Simulation summary

Formula & Space group & System & Theory & Result \\
\hline
TaNbMoSi6 & P2 & - & DFT-PBEsol & volume 14 Å³ per atom \\
NaCuHgSiSSe3 & P1 & - & DFT-PBEsol & elastic Debye temperature 196.2 K \\
CaScCu$_{2}$Pb$_{2}$ & P$\bar{3}$m1, no. 164 & +1% biaxial strain in the (0001) plane & SevenNet-0 (machine-learned potential) & lowest optical phonon at the zone centre (negative if imaginary) 47.79 cm⁻¹ \\
AgBS$_{2}$ & I$\bar{4}$2d, no. 122 & - & DFT-PBEsol & mean electron effective mass 0.36 electron masses \\
Ti$_{4}$Fe & I4/m, no. 87 & -0.8% biaxial strain in the (001) plane & DFT (r2SCAN) & lowest optical phonon at the zone centre (negative if imaginary) 81.52 cm⁻¹ \\
MgAg$_{6}$Al & P4/mmm, no. 123 & - & DFT (r2SCAN) & resistivity from phonons at 300 K (in the basal plane) 6.306 μΩ cm; resistivity from phonons at 300 K (along c) 5.098 μΩ cm; electron-phonon coupling constant λ 0.291; electrons' mean free path at 300 K 18.44 nm \\
SrLaAg$_{2}$Sn$_{2}$ & P$\bar{3}$m1, no. 164 & - & SevenNet-0 (machine-learned potential) & shear modulus (Hill average) 18.51 GPa; Young's modulus (Hill average) 49.08 GPa; elastic constant C11 94.37 GPa; elastic constant C12 45.17 GPa; elastic constant C13 33.55 GPa; elastic constant C33 46.20 GPa \\
ZrNbFe2 & P4/mmm & - & PET-OMat-S (machine-learned potential) & lowest optical phonon at the zone centre (negative if imaginary) 101.3 cm⁻¹ \\